* InGaNAs (#25), neutral v_In center, 32 atoms per supercell, pure elements as reference: DFT (LDA) (remark: doubtful: it includes the strain energy of another functional's geometry) formation enthalpy 0.88 eV
* ScNi4Cu intermetallic (#216), neutral v_Ni center, 24 atoms per supercell, pure elements as reference: r2SCAN+rVV10 (remark: doubtful: it includes the strain energy of another functional's geometry) formation enthalpy 1.41 eV
* In3Ga2P5 (C2), neutral In vacancy (site 2 of 2), 30-atom cell, from the pure elements: DFT-PBEsol (remark: doubtful) formation enthalpy 4.28 eV
* Ti4CoCu3 intermetallic (#107), neutral Ti_Cu center (next to 4 Co, 4 Cu and 6 Ti), 32 atoms per supercell, pure elements as reference: GAM (remark: doubtful: it includes the strain energy of another functional's geometry) formation enthalpy 0.97 eV
* In3GaN2As2 (#8), neutral In_Ga center, 48 atoms per supercell, pure elements as reference: N12 (remark: doubtful: it includes the strain energy of another functional's geometry) formation enthalpy 0.68 eV
* La9ScSn2 intermetallic (#123), neutral v_La center (site 4 of 4), 24 atoms per supercell, pure elements as reference: r2SCAN+SOC (remark: doubtful: it includes the strain energy of another functional's geometry) formation enthalpy 0.99 eV
* Ba2NiTe4O10Cl2 (P-1), neutral O vacancy (site 1 of 5), 38-atom cell, from the pure elements: DFT-r2SCAN formation enthalpy 2.90 eV
* Sn3Ge2Si3 (Pmm2), neutral Ge-on-Sn antisite (site 2 of 3), 32-atom cell, from the pure elements: DFT-PBEsol formation enthalpy -0.15 eV
* SrMg4Zn (Pmma), neutral Sr-on-Mg antisite (next to 8 Mg, 2 Sr and 2 Zn), 24-atom cell, from the pure elements: DFT-PBEsol formation enthalpy 0.61 eV
* barium lanthanum platinum boride BaLaPt8B2 (#191), neutral v_Pt center (6-fold site), 36 atoms per supercell, pure elements as reference: DFT-PBEsol formation enthalpy 0.62 eV
* Hf8C3N2 (C2/m), neutral C vacancy (site 2 of 2), 26-atom cell, from the pure elements: SCAN+rVV10 (remark: doubtful: it includes the strain energy of another functional's geometry) formation enthalpy 3.55 eV
* Al2Te2ClI (#8), neutral v_Cl center, 36 atoms per supercell, pure elements as reference: MS0 (remark: doubtful: it includes the strain energy of another functional's geometry) formation enthalpy 3.30 eV